Compound & Space group & System & Method & Remark & Result \\
\hline
gas-phase reaction GeCl(NH2)3 + NH3 → Ge(NH2)4 + HCl & - & - & transition-state theory with Eckart tunneling on ωB97M-V//ωB97X-D3(BJ) & this method missed its lab check on rates & base-10 logarithm of the limiting high-pressure rate constant k_∞ in cm³ molecule⁻¹ s⁻¹ at 100 °C -19.4; base-10 logarithm of the limiting high-pressure rate constant k_∞ in cm³ molecule⁻¹ s⁻¹ at 200 °C -17.5; base-10 logarithm of the limiting high-pressure rate constant k_∞ in cm³ molecule⁻¹ s⁻¹ at 300 °C -16.6; base-10 logarithm of the limiting high-pressure rate constant k_∞ in cm³ molecule⁻¹ s⁻¹ at 400 °C -16.2 \\
zinc-blende GaAs & F-43m & interstitial Ta, net spin 3 μB at charge +2 and 2 μB at charge +1 & HSE06 + one-dimensional multiphonon theory & from an extrapolated curve; other routes probably dominate; such values missed their lab check badly, and real capture can be far faster & direct MPE electron capture cross section at room temperature (initial charge +2) 3.6e-16 cm²; direct MPE electron capture cross section at 150 K (initial charge +2) 6.3e-17 cm²; direct MPE electron capture cross section at 450 K (initial charge +2) 6.7e-16 cm²; direct multiphonon electron capture coefficient at room temperature for the defect in charge state +2 1.7e-08 cm³/s; thermal activation energy of σ_n near 300 K, electron capture at q = +2 0.05 eV \\
A-type La2O3 & - & Si(La) center, charge 0, spin 1/2, about Cs symmetry, nucleus: La with 7 O at 2.39 to 2.85 Å, with the most spin, mean of 2 alike & DD-PBE0 on HSE06 geometries & this charge is never the stable one; probably depends on the cell's size & atomic spin population (Voronoi partitioning) 0.127 electrons \\
Ni at a Σ = 13 (510)[001] symmetric tilt GB in body-centred cubic Mo & - & area per solute atom of 0.76 nm² & r²SCAN & only its sign was checked against measurements & ΔW_sep per solute atom (Rice-Wang), as-cleaved solute site, negative for embrittlement 0.19 eV; Δ(2γ_int), solute left at its as-cleaved site 0.04 J/m2 \\
m-Hf0.5Zr0.5O2 (-111) slab in vacuum (P21/c, 6 cation layers) & - & Hf and Zr in alternate planes, with 2 H2O taken up on each face, doped with 2 La for Hf and 1 O vacancy per 44 Å² cell, dopants in the middle layers & r2SCAN+rVV10 & not checked against measurements & La dopant formation energy with hexagonal La2O3 as source and monoclinic HfO2 as sink 0.961 eV per La \\
amorphous oxide of In and Ga in the atomic ratio 3:1 & - & O atom (neighbours Ga at 1.91 Å (which has 4 O), Ga at 2.03 Å (5 O), In at 2.31 Å (6 O), In at 2.34 Å (5 O); 2.53 Å from the defect) at an O vacancy holding one H (charge +1; as H on metal; the missing O was bonded to 3 In and 1 Ga; nearest metals In at 2.0 Å, In at 2.1 Å, Ga at 2.1 Å, In at 2.7 Å and Ga at 3.7 Å) & HSE06 ΔSCF on r2SCAN geometries & not checked against measurements; a learned potential made the glass; without the cell's charged background, about 0.2 eV higher per unit of positive charge & ΔE_B(O 1s) with respect to the pristine-film O average 0.51 eV \\
zinc-blende CdTe & No. 216 & Ag(Cd)-Na(Cd) associate, charge 0, Cs symmetry, local vibrational mode: the highest of 4 found about its light atoms & r²SCAN & may lie within the host's longitudinal optical band & fraction of the mode's kinetic energy localized on the defect's Na atom 0.31; higher of the kinetic energy distribution (KED) fractions for the 2 cadmium atoms 3.35 Å from the defect's sodium 0.15; mode KE fraction on one Cd at 3.35 Å from defect Na (lower of 2 values) 0.14; higher of the kinetic energy distribution (KED) fractions for the 2 tellurium atoms 3.12 Å from the defect's sodium 0.08; mode KE fraction on one Te at 3.12 Å from defect Na (lower of 2 values) 0.07; fractional contribution to the mode kinetic energy from a Te atom in the neighbourhood of the defect 0.06 \\
hcp Ru Σ7 (0001) twist grain boundary containing F & - & area per solute atom of 1.33 nm² & PBEsol & the same calculation in r2SCAN missed its lab check & minimum segregation energy over all sites, relative to a substitutional site in bulk Ru (negative if bound) -1.56 eV \\
InN(0001) with adsorbed H & - & reaction GeH4(g) + H* → GeH3* + H2(g) (exchange with a surface group; the molecule's H atom bonds to the surface group's H atom, and the rest of the molecule stays on the surface) at a surface In atom, θ_H = 0.75 ML, cell area 1.30 nm² & ωB97M-V//r2SCAN+rVV10 & not checked against measurements & E_a from the adsorbed state 1.14 eV; apparent activation energy (TS relative to the separated reactants) 0.56 eV; E_b,rev referenced to the adsorbed products 1.20 eV \\
cleavage of the Si(OH)2-Si back bond (the Si-Si bond) by aqueous HF2⁻ and NH4⁺ on an edge of a ten-atom Si cluster capped with H, representing a Si(100) face & - & associative mechanism, 3 additional explicit waters, preformed etchant complex at 1 mol/L & ωB97M-V/SMD//B3LYP-D4 & this method missed its lab check & G_rel of the product complex (25 °C, reference: infinitely separated reactants) -81.3 kJ/mol \\
Ru2Al3 & I4/mmm & Zn migration by the vacancy mechanism, on Al's site, paired with a vacancy of Al & optB86b-vdW on r2SCAN geometries & not checked against measurements & E_b(solute–vacancy), with E_b > 0 for attraction -0.01 eV \\
wurtzite BeO & No. 186 & B(O) center, -3 charge state, excluding phonon scattering by free carriers, isotropic average & HSE06 (partly with r2SCAN force constants) + T-matrix and Boltzmann transport & the same calculation in r2SCAN missed its lab check on dopants that give free carriers; the defect's scattering is probably a little low & phononic thermal conductivity at room temperature with 1 × 10¹⁷ defects per cubic centimeter 381 W/(m K); 300 K lattice thermal conductivity at a defect density of 1E18 cm-3 373 W/(m K); lattice thermal conductivity (LTC) with 1 × 10^19 defects/cm^3 at room temperature 308 W/(m K); lattice thermal conductivity at room temperature for a defect concentration of 1 × 10²⁰ cm⁻³ 146 W/(m K); κ_ph (T = 300 K, n_def = 1 × 10²¹ cm⁻³) 50.8 W/(m K) \\
clean AlN(10-10) & - & reaction PH3(g) → PH2* + H* (dissociative adsorption; PH2 goes to the Al atom and H to the N atom) at two bonded surface atoms (bare Al and bare N), 1.23 nm² cell & rev-vdW-DF2//r2SCAN+rVV10 & not checked against measurements & E(pre-reaction complex) − E(surface) − E(gas-phase reactant) -1.08 eV; ΔE_rxn (separated reactants → product) -2.32 eV \\
corundum (Al2O3) & - & Cu(i) center, net magnetization 2 μB (q = +3), 1 μB (q = +2) & DD-r2SCAN & such values missed their lab check & Franck–Condon relaxation energy in charge state +3 after a vertical transition from charge state +2 1.30 eV; S (q = +3, from the q = +2 geometry) 17; effective phonon frequency ħΩ for charge state +3 in the +3/+2 configuration coordinate diagram 70 meV; Franck–Condon relaxation energy in charge state +2 after a vertical transition from charge state +3 1.41 eV; S (q = +2, from the q = +3 geometry) 18; effective phonon frequency ħΩ for charge state +2 in the +3/+2 configuration coordinate diagram 72 meV \\
WN(0001)/w-Zn0.67Mg0.33O(0001)/WN(0001) junction in short circuit with W termination of both electrodes & - & 8 cation planes thick, ordered alloy with zigzag chains of the rarer cation, NiAs-type WN strained to fit the film, single domain & r2SCAN+rVV10 & this method missed its lab check; an interface reacted; carriers spilled into the film in r2SCAN+rVV10, so barriers and fields reflect a pinned band edge, not the interface; includes any change in the interface's bonding & change in the interfacial barrier E_C − E_F on ferroelectric switching (P away from minus toward the electrode) 0.12 eV; screening length λ_eff 0.006 Å \\
an extra Ag atom in phosphosilicate glass with one P to eight Si & - & mean over cells' lowest sites & HSE06 on r2SCAN geometries & not checked against measurements; the glass is a bond-switching model; an electronic state is unsure; inside a band & double donor level (2+/1+) above E_v -0.38 eV \\
monoclinic Ga2O3 & - & Hf(Ga)-Zn(Ga) associate, charge +1, spin 1/2, on the Ga site with 4 O at a mean 1.84 Å and the Ga site with 6 O at a mean 2.00 Å, about C1 symmetry, nucleus: Ga with 4 O at 1.81 to 1.90 Å, 1.9 Å from the atom with the most spin & DD-PBE0 on HSE06 geometries & the isotropic part lacks core polarization & gallium-69 contact hyperfine constant -63.4 MHz; axial hyperfine coupling constant b of ⁶⁹Ga (with A∥ = a + 2b) -0.92 MHz \\
amorphous Si4O5N2 & - & reaction Si-N + HBr → Si-Br + H-N of one molecule with one Si-N bond, at one 1.75 Å bond picked for a low transition state, with the attacked Si bonded to 2 O and 2 N, and the leaving N to 3 Si at angles of 115° and 129° to the bond & r2SCAN+rVV10 & a learned potential made the glass & zero-point energy correction to the pre-reaction complex energy (relative to the free gas and the empty glass) 0.04 eV \\
beta-Ga2O3 (C2/m) containing 1.6×10²¹ tantalum atoms per cubic centimeter in place of 4.17% of its gallium atoms & - & periodic neutral impurity centers of C_1h symmetry, 6 O in the first coordination shell, pristine r2SCAN lattice vectors, non-SOC calculation & TASK on r2SCAN geometries & the same calculation in HSE06 missed its lab check; dopant states pin the Fermi level, so the carrier count is an estimate & computed doped-minus-undoped band gap difference using the host-like band edges 0.127 eV \\
bare (111)-oriented silver surface & - & ordered monolayer of the phosphonic acid C11H25O3P (R-PO(OH)2 → RPO3H* + ½ H2, R = undecyl), grafting density 3.97 molecules/nm², 2 per simulation cell & r2SCAN+rVV10 on rev-vdW-DF2 geometries & this kind of calculation missed its lab check; such changes were mostly too negative & coating-induced work function change -0.45 eV \\
W(110) + 10.6 N/nm² (adsorbed on the bare surface) & - & lateral cell area of 0.85 nm² & r2SCAN+rVV10 & a rebuilt layer, which a real surface needn't reach; from a provisional projection & ⟨ICOHP⟩ of N–W bonds, added N bound to 4 W -4.62 eV; mean N-W bond order (ICOBI) for added N bonded to 4 W 0.62 \\
amorphous mixed oxide of indium, gallium and zinc in the atomic proportions 1:3:6 & - & H atom (of a hydroxyl; nearest O at 0.977 and 2.00 Å; its O has Ga at 1.89 Å (which has 4 O), Zn at 2.10 Å (5 O), Zn at 2.21 Å (4 O)) at interstitial H (charge +1; as a hydroxyl; nearest metals Zn at 2.3 Å, Ga at 2.5 Å, Ga at 2.6 Å, Zn at 2.7 Å and Ga at 3.1 Å) & r²SCAN & such values missed their lab check, which had only other elements; a learned potential made the glass & ²H QCC (C_Q) 0.260 MHz; electric-field-gradient (EFG) asymmetry η 0.01 \\
amorphous Ta2O5 with a surface OH density of 4.7 nm⁻² & - & C atom (in C12H29N3Ta; bonded to 2 H, N and C; one of 4 alike) of the adsorbed product of the step O-H* + Ta(NtBu)(NEt2)3 → O-Ta(NtBu)(NEt2)2* + HNEt2, coverage = 0.79/nm2 & r2SCAN on r2SCAN+rVV10 geometries & one small patch, and a learned potential made the glass; the surface is metastable, as it has a lower form; the product may have lower forms & Bader effective charge of carbon in the ground state 0.50 e; Bader charge on C in the core-hole state, including the charge of the hole -0.72 e; gain in QTAIM electron population of the adsorbate due to the core hole (exaggerates the charge transfer) 0.10; CLS_max − CLS_min for C 1s over like atoms (initial state) 0.30 eV \\
3C-SiC & F-43m & Si on C's site, 3C polytype, charge +1, spin 1/2, about Cs symmetry, nucleus: C with 4 Si at 1.88 to 1.90 Å, 3.1 Å from the atom with the most spin, mean of 2 alike & PBEsol on HSE06 geometries & - & ¹³C isotropic hyperfine parameter a_iso 4.27 MHz; anisotropic ¹³C HFC A_aniso (A∥ = A_iso + 2A_aniso) 4.81 MHz; atomic spin population (Voronoi partitioning) 0.045 electrons \\